Simulation summary

Calculations on NbWO5 in P4/nmm with r²SCAN yield a formation energy of -2.49 eV per atom.
With r²SCAN, we obtain for BaCa<sub>2</sub>Zn<sub>11</sub> in Immm a formation energy of -0.24 eV per atom.
Calculations on Sr<sub>2</sub>CaIr in Pnma with PBEsol yield a formation energy of -0.17 eV per atom.
Calculations on Ta<sub>4</sub>Mo in I4/m with r²SCAN yield a formation energy of -0.10 eV per atom.
With r²SCAN, we obtain for CsMo<sub>3</sub>Te<sub>3</sub> in P6<sub>3</sub>/m a formation energy of -0.62 eV per atom.
Calculations on Rb<sub>3</sub>AuI<sub>2</sub> in I4/mmm with r²SCAN+D4 yield a formation energy of -1.31 eV per atom.
With HSE06+D3(BJ), we obtain for Pd<sub>3</sub>NiSe<sub>8</sub> in C2/m (remark: doubtful: it includes the strain energy of another functional's geometry) a formation energy of -0.33 eV per atom.
With PBEsol, we obtain for Sn<sub>4</sub>SbAs<sub>2</sub> in I-42m a formation energy of 0.01 eV per atom.
With r²SCAN+SOC, we obtain for Rb<sub>2</sub>CaCl<sub>2</sub>I<sub>2</sub> in I4/mmm (remark: doubtful: it includes the strain energy of another functional's geometry) a formation energy of -2.24 eV per atom.
Calculations on LuSc<sub>3</sub>C<sub>3</sub> in Cc with r²SCAN+SOC (remark: doubtful: it includes the strain energy of another functional's geometry) yield a formation energy of -0.67 eV per atom.
Calculations on Nb3Te2Se4 in P1 with r²SCAN+D3(BJ)-ATM yield a formation energy of -0.83 eV per atom.
With r²SCAN, we obtain for La<sub>6</sub>InSn<sub>2</sub> in P-62m a formation energy of -0.63 eV per atom.
Calculations on Na<sub>3</sub>LiAu<sub>4</sub>Br<sub>8</sub> in R-3m with HSE06 (remark: doubtful: it includes the strain energy of another functional's geometry) yield a formation energy of -0.97 eV per atom.
With MACE-MPA-0 (machine-learned potential), we obtain for KRbSnI<sub>6</sub> in Pc a formation energy of -1.03 eV per atom.
Calculations on InGaBSb<sub>3</sub> in Imm2 with r²SCAN+SOC (remark: doubtful: it includes the strain energy of another functional's geometry) yield a formation energy of 0.14 eV per atom.
With BEEF-vdW, we obtain for Ag<sub>4</sub>TeSe<sub>2</sub>S<sub>3</sub> in C2/m (remark: doubtful: it includes the strain energy of another functional's geometry) a formation energy of 0.01 eV per atom.
Calculations on Ti<sub>2</sub>TaNbC<sub>3</sub> in R3m with SG4 (remark: doubtful: it includes the strain energy of another functional's geometry) yield a formation energy of -0.74 eV per atom.
With LDA, we obtain for ScTi2N3 in Immm (remark: doubtful: it includes the strain energy of another functional's geometry) a formation energy of -2.29 eV per atom.
Calculations on Sr2MgS2I2 in I4/mmm with MACE-MPA-0 (machine-learned potential) yield a formation energy of -1.75 eV per atom.
With BLYP, we obtain for Sc2IrNi3 in R-3m (remark: doubtful: it includes the strain energy of another functional's geometry) a formation energy of -0.66 eV per atom.
With r²SCAN+SOC, we obtain for CsNa<sub>2</sub>TaS<sub>4</sub> in I-42m (remark: doubtful: it includes the strain energy of another functional's geometry) a formation energy of -1.42 eV per atom.
Calculations on CaPb2 in Pnma with PBEsol yield a formation energy of -0.37 eV per atom.
Calculations on a free-standing 2D crystal of Sb<sub>2</sub>STe<sub>2</sub> in R-3m (thickness 1 layer) with r²SCAN+rVV10 yield a formation energy of -0.15 eV per atom.
With SevenNet-0 (machine-learned potential), we obtain for TaMo3S4Se4 in Pm (remark: doubtful: it includes the strain energy of another functional's geometry) a formation energy of -0.83 eV per atom.
With r²SCAN+rVV10, we obtain for Rb3RhH6 in Fm-3m (remark: doubtful: it includes the strain energy of another functional's geometry) a formation energy of -0.41 eV per atom.
With MACE-MPA-0 (machine-learned potential), we obtain for Cs<sub>2</sub>MgSnS<sub>4</sub> in I-42m a formation energy of -1.01 eV per atom.
With r²SCAN+D3(BJ), we obtain for tantalum trisulfide in P2<sub>1</sub>/m a formation energy of -1.02 eV per atom.
With SevenNet-l3i5 (machine-learned potential), we obtain for Nb2CoAl3 in P63/mmc a formation energy of -0.48 eV per atom.
Calculations on Ta<sub>5</sub>Nb<sub>3</sub>Mn<sub>4</sub>In<sub>4</sub> in I4mm with r²SCAN yield a formation energy of 0.08 eV per atom.
With r²SCAN+SOC, we obtain for MgHf<sub>2</sub>Ir<sub>3</sub> in P4/mmm (remark: doubtful: it includes the strain energy of another functional's geometry) a formation energy of -0.87 eV per atom.
Calculations on Sc<sub>3</sub>CoAl<sub>3</sub>Sn<sub>2</sub> in P-62m with HSE06 (remark: doubtful: it includes the strain energy of another functional's geometry) yield a formation energy of -0.59 eV per atom.
Calculations on Sc8AlInSe2S4 in C2/m with vdW-DF3-opt2 (remark: doubtful: it includes the strain energy of another functional's geometry) yield a formation energy of -1.50 eV per atom.